Calculated properties

bare Cu(111), surface Cu atom (bonded to 9 Cu, and to C of the adsorbate; 0.1 Å above the adsorbate-free surface's top heavy atom; one of 2 alike) beside reacted MgCp2 (split into C5H5Mg (on Cu) and C5H5 (on Cu)), coverage 1.14 per nm² | r2SCAN ΔSCF on r2SCAN+rVV10 geometries (remark: its lab check passed, but had no case like this; other products may be lower) | binding energy of the Cu 2p3/2 photoemission line (zero at the Fermi level, calibrated using one measured line) 932.75 eV | ΔBE(Cu 2p3/2) vs. the substrate peak -0.05 eV | initial-state contribution to the substrate-referenced copper 2p3/2 binding-energy shift -0.11 eV | Cu 2p3/2 core-level shift from the substrate line (final-state part only) 0.06 eV
the aqueous equilibrium [TiOCl2(H2O)3] ⇌ [TiOCl2(OH)(H2O)2]⁻ + H⁺ | ωB97M-V/SMD//B3LYP-D4 with 12 explicit outer waters (remark: this method missed its lab check; the method's mean absolute error on like measurements is 1.6 log units) | −log K$_a$ at 25 °C 5.2 | standard reaction Gibbs energy at 25 °C 29.8 kJ mol⁻¹
cubic AlSb in F$\bar{4}$3m, no. 216, glide on (111) with slip vector 1/6[11$\bar{2}$], glide set, 3% tensile strain normal to the slip plane, including the work done against the constant normal stress | PBEsol on r2SCAN geometries (remark: not checked against measurements) | unstable SFE with out-of-plane relaxation only 1006 mJ/m² | GSFE at full slip (normal relaxation only) 19.9 mJ/m²
monoclinic P21/c Hf$_{0.5}$Zr$_{0.5}$O$_2$ with 18.8% cation-site Bi doping and 4.69% of O sites vacant for charge compensation, fully relaxed, single Hf$_{13}$Zr$_{13}$Bi$_6$O$_{61}$ SQS | DFT (LDA) (remark: not checked against measurements) | direction-averaged optical permittivity 5.42
reaction Ru(cymene)(chd)* → Ru(chd)* + cymene* on Ru(0001), chd: 1,3-cyclohexadiene, cymene: p-cymene | RPBE//rev-vdW-DF2 (remark: the path may rise further; only an estimate, as no saddle converged) | energy of the activated complex relative to the reactant in the gas phase 2.11 eV
the aqueous equilibrium [Fe(C6H5O2)(H2O)4]²⁺ ⇌ [Fe(C6H4O2)(H2O)4]⁺ + H⁺, ligand, in any protonation state: catecholate | r2SCAN-D4/SMD//B3LYP-D4 with no outer waters and a literature proton hydration energy (remark: the same calculation in ωB97M-V/SMD missed its lab check; the method's mean absolute error on like measurements is 4.0 log units; a ligand is largely a radical, so the oxidation state is only formal) | −log K$_a$ at 25 °C -6.0
HfF$_4$ in amorphous form, reaction HfI* + F* + HI(g) → HfI2* + HF(g) at a top Hf atom (originally bonded to 6 F), 1.39 nm² surface cell | RPBE//r2SCAN+rVV10 (remark: not checked against measurements; one site of one small amorphous model) | reaction energy of ligand uptake 0.77 eV
hydroxylated α-cristobalite SiO$_2$(101) (single silanols, 4.9 OH/nm²), band of the bend of CH bonded to two C and Hf (the 4th highest in wavenumber of 5 such; 2 modes per cell) at the reacting site before the step O-Hf(C5H5)(NMe2)2* → O-HfH(C5H5)(NMe2)* + MeN=CH2 (earlier: HfCp(NMe2)3 binds at O-H and loses NMe2 as HNMe2), cell area 1.6 nm² | r2SCAN+rVV10 (remark: not checked against measurements) | I$_{IR}$ per cell (E ⊥ surface) 3.6 km/mol
hexagonal Si$_3$N$_4$ in P6$_3$/m, no. 176, brittle cleavage parallel to the (0001) crystallographic plane, beta-Si$_3$N$_4$ lattice, parted where the atomic layers are 1.45 Å apart, each half ending in a layer of Si and N | PBEsol on rescaled r2SCAN geometries (remark: not checked against measurements) | unrelaxed cleavage energy (total for both faces) 7.21 J/m^2 | critical stress σ$_c$ for rigid cleavage, estimated at the r²SCAN peak-stress opening 58.6 GPa
cubic Ta in Im$\bar{3}$m, no. 229, exchange of a solute In atom with a neighboring Ta vacancy, migration path of 2.86 Å, initial-to-final site vector (0.5, 0.5, 0.5) in crystal coordinates | DFT (r2SCAN) (remark: not checked against measurements) | activation barrier for the jump 0.82 eV
surface-bound SiH$_2$I$_2$ on silicon-terminated NiSi$_2$(111) | optB88-vdW//rev-vdW-DF2 (remark: the same calculation in rev-vdW-DF2 missed its lab check on binding energies) | Gibbs adsorption energy within the harmonic approximation at 200 °C and 10 Pa 0.64 eV | Gibbs adsorption energy within the harmonic approximation at 300 °C and 10 Pa 0.90 eV | Gibbs adsorption energy within the harmonic approximation at 400 °C and 10 Pa 1.15 eV
Mo at the bcc W Σ5 (210)[001] symmetric tilt GB, 1 solute atom per 0.90 nm² | DFT-PBEsol (remark: the same calculation in r2SCAN missed its lab check) | energy change on moving the solute from a substitutional site in bulk W to the most stable segregation site -0.21 eV